formula & space group & system & method & remark & result \\
\hline
ScRuSi & P-62m & (10-10) surface, 17.8 Å film & HISS+SOC & doubtful: it includes the strain energy of another functional's geometry & surface energy σ 2.5 J/m^2 \\
V5S8 & C2/m & Lu substituting for V (site 3 of 3), 1 in 10 & r2SCAN+rVV10 & doubtful: it includes the strain energy of another functional's geometry & substitutional energy -2.0 eV \\
indium antimonide-IV & Cmcm & (110) facet, 13.0 Å film & r2SCAN+rVV10 & doubtful & density of states within about 0.2 eV of the Fermi energy 0.443 states/eV per atom \\
tetragonal RuPt$_4$Pd & P4/mmm & (110) facet, 7.7 Å film & optB88-vdW & - & density of states within about 0.2 eV of the Fermi energy 1.444 states/eV per atom \\
tetragonal MnFe$_2$Ni$_3$ & P4/mmm & - & GGA-PBEsol & - & density of states within about 0.4 eV of the Fermi energy 1.055 states/eV per atom; spin polarization around the Fermi energy 7.56 %; maximum spin magnetic moment on a single atom 2.516 μB \\
hexagonal CaCu$_2$Al$_3$ & P6/mmm & - & PBEsol+D3(BJ) & doubtful & density of states within about 0.4 eV of the Fermi energy 0.307 states/eV per atom \\
monoclinic GeNO$_2$ & Pm & neutral Ge vacancy defect (Vac$_{Ge}$) (site 1 of 2), 32-atom cell, from the pure elements & r2SCAN+D3(BJ) & doubtful: the cell isn't fully relaxed & E$_{form}$ 11.5 eV \\
La2CoSi & R3m & (11-20) surface, 4.0 Å film & r²SCAN & - & work function Φ 3.0 eV \\